Computed values

| Formula | Space group | Case | Functional | Remark | Result |
|---|---|---|---|---|---|
| In2PSb | I-42d | (110) surface, 4.4 Å film | r²SCAN+D3(BJ) | - | ionization potential (IP) 5.26 eV |
| In2GaP2As | Cm | - | PET-OMAD-S+D3(BJ) (machine-learned potential) | - | formation energy per atom -0.20 eV atom⁻¹ |
| cubic GaFeMn2(110) surface | - | 6.0 Å thick film | GGA-PBEsol | doubtful: the cells may be in different spin or electronic states, so their differences needn't come from the stated change | E_surf 2.32 J/m^2 |
| ZnSr2Ba2 | - | (001) film, roughly 13 angstroms thick, using the ordered phase's crystallographic axes, outermost strontium atoms replaced by europium | PBEsol+U+SOC | - | net spin moment 2.98 μ_B/atom |
| GeBiTe3 | P-1, No. 2 | - | HSE | - | DOS within ~0.4 eV of E_F 0.457 states/eV per atom |
| Ba2MnO4 | I4/mmm | - | r²SCAN | not the ground state | DOS within ~0.2 eV of E_F 0.141 states/eV per atom; spin polarization near E_F 67.17 %; largest on-site spin moment 2.627 μB |
| SnAgPd2 | P4/mmm, No. 123 | point defect Au_Pd (next to 8 Pd and 4 Sn), 1/16 substitution | r²SCAN | - | DOS within ~0.4 eV of E_F 0.476 states/eV per atom |
| Y2Ba2TeSe3H2 | Fmmm, No. 69 | - | GGA-PBEsol | - | m_h* (harmonic average over directions) 0.323 mₑ; E_mix (ref. BaYSe2H and BaYTe2H, both P4/mmm) 12.51 meV/atom |
| MgLiLa3Sr | I4/mmm, No. 139 | - | r²SCAN | - | DOS within ~0.4 eV of E_F 1.341 states/eV per atom; E_mix (ref. SrLa3Mg2 and SrLa3Li2, both P4/mmm) 1.819 meV/atom |
| RuNb4 | P-1, No. 2 | point defect H_i⁰, supercell of 35 atoms, under ruthenium-rich conditions | vdW-DF2 | doubtful: it includes the strain energy of another functional's geometry | defect formation enthalpy ΔH_f 0.39 eV |
| CuScSe2 | P3m1, No. 156 | point defect Pb_Cu, 1/9 substitution | HSE | - | theoretical largest eigenvalue gap in the neighborhood of the Fermi level 1.674 eV; theoretical HOMO-LUMO energy gap ΔE_HL 0.000 eV |
| PtNi3 | R-3m | (11-20) surface, 3.9 Å film | GGA-PBEsol | - | E_surf 2.42 J/m^2 |
| NiPt2Hf | P4/mmm, No. 123 | point defect Ta_Hf, 1/8 substitution | r²SCAN | - | DOS within ~0.4 eV of E_F 0.446 states/eV per atom |
| Ca2C2At | C2/c | (010) surface, 8.5 Å film | SG4 | doubtful: it includes the strain energy of another functional's geometry | E_surf 0.65 J/m^2 |
| Al2MoW | P4mm, No. 99 | point defect W_Mo⁰, 32-site supercell | MS0 | - | DOS within ~0.4 eV of E_F 0.497 states/eV per atom |
| In2CrTeO8 | Cmmm | (010) surface, 6.9 Å film | PBEsol+DMFT | - | largest lasting magnetic moment of any d shell in the paramagnetic regime 2.007 μB; maximum instantaneous local moment of a d shell 2.345 μB |
| AsSb5 | Cm, No. 8 | - | r²SCAN+D3(BJ) | - | average bond length from Sb to its 3 closest atoms 2.832 angstrom |
| AlBaGeF(101) surface | P4/nmm, No. 129 | 11.6 Å thick film | HSE | - | theoretical band-gap energy 0.21 eV |
| Ga2Au5Ge2 | C2/m, No. 12 | point defect Zn_Ga, 1/6 substitution | HSE | - | substitution energy -0.08 eV |
| c-TiS2 | - | point defect Ge_Ti, 1/16 substitution | rVV10 | - | theoretical HOMO-LUMO energy gap ΔE_HL 0.000 eV |
| Sc3SiSe2(001) surface | Immm, No. 71 | 11.5 Å thick film | HSE | - | E_vac − E_F 2.90 eV |
| Nb2HfCN2 | I4mm, No. 107 | - | r²SCAN+SOC | - | DOS within ~0.2 eV of E_F 0.285 states/eV per atom |
| ZnMgSiO4 | C2/m, No. 12 | point defect V_Si⁰, 28-site supercell | HSE | - | theoretical largest eigenvalue gap in the neighborhood of the Fermi level 2.498 eV; theoretical HOMO-LUMO energy gap ΔE_HL 1.190 eV; total magnetic moment per cell 4 μB; largest on-site spin moment 0.861 μB |
| Fe7Rh | Im-3m | - | OFR2 | - | DOS within ~0.4 eV of E_F 0.858 states/eV per atom; spin polarization near E_F -8.22 %; largest on-site spin moment 2.677 μB |